DFT results

Within PBEsol, the (101) surface of CaIrSi (Pnma) is found to have a surface energy of 0.88 J/m². Within r²SCAN, the (001) facet of tetragonal Ba3SrTi4O12 (I4mm) is found to have a surface energy of 1.12 J/m². The (10-2) surface of TaSe3 (P21/m) was studied in r²SCAN+rVV10 (remark: perhaps lowered by a distortion), where its surface energy equals 0.31 J/m². The (110) surface of BeInAlSiP4 (I-4) was studied in r²SCAN (remark: may be polar), where its surface energy equals 1.06 J/m². The (010) surface of LuSnF7 (P21/c) was studied in r²SCAN, where its surface energy equals 0.83 J/m². The (0001) facet of hexagonal Ru8B3 (P63/mmc) was studied in r²SCAN, where its surface energy equals 2.62 J/m². Within r²SCAN, the (10-12) facet of hexagonal YRh2 (P63/mmc) is found to have a surface energy of 1.76 J/m². Within r²SCAN, the (0001) facet of hexagonal ScNb3O6 (P6322) is found to have a surface energy of 1.61 J/m².